## heavily In-doped 4H-SiC (P6_3mc) with 2.08% substitution on the C sublattice (1.0×10²¹ cm⁻³), ordered neutral h-site dopants, 4 Si neighbors, undoped-host lattice (r2SCAN), site sym. 3m, w/o SOC
HSE06 on r2SCAN geometries results
remark: not checked against measurements; another form is close in energy, and other methods may prefer it
computed mean energy of the second-lowest minority-spin In p level in the gap (above the valence band edge): 2.02 eV
computed bottom of the second-lowest minority-spin In p level in the gap (above the valence band edge): 1.92 eV
computed top of the second-lowest minority-spin In p level in the gap (above the valence band edge): 2.10 eV
filling of the second-lowest minority-spin In p level in the gap: 50 %
share on In of the second-lowest minority-spin In p level in the gap: 31 %